Formula	Space group	Case	Method	Remark	Result	experiment
rhombohedral GaBP₂	No. 160	+3% uniaxial strain along [1-100]	rev-vdW-DF2	-	energy relative to the unstrained structure 7.809 meV/atom; tension-positive uniaxial stress 5.130 GPa	-
monoclinic MgCdVO₄	No. 8	-	optB88-vdW	doubtful: it includes the strain energy of another functional's geometry	formation energy -2.2 eV per atom	-
Ga2S3	R-3c	-	HSE06	-	calculated lowest direct bandgap 1.787 eV	Ga2S3 (Cc): band gap 3.2 eV
CdZnPb2SbP3	P1	at 8 GPa	r2SCAN	-	lattice constant a 5.765 angstrom; lattice constant b 5.819 angstrom; c-axis length 7.102 angstrom; density ρ 6.836 g/cm3; nearest-neighbor distance averaged over all atoms 2.408 angstrom; average distance from the Pb site to its 4 nearest neighbors 2.615 angstrom	-
La2Au	Fm-3m	-	HSE06	-	lowest zone-center optical phonon frequency (negative if imaginary) 72.37 cm⁻¹	-
hexagonal MoNb₅N₆	No. 187	-	HSE06	-	N(E) within ~0.4 eV of EF 0.199 states/eV per atom	-
Y3PdZn2	P-3m1	-	PBEsol	-	lowest zone-center optical phonon frequency (negative if imaginary) 58.74 cm⁻¹	-
tetragonal Hf₂ZrRh	No. 123	+1.6% uniaxial strain along [110], other dimensions held	PET-MAD-S 1.6 (machine-learned potential)	-	lowest zone-center optical phonon frequency (negative if imaginary) 79.88 cm⁻¹	-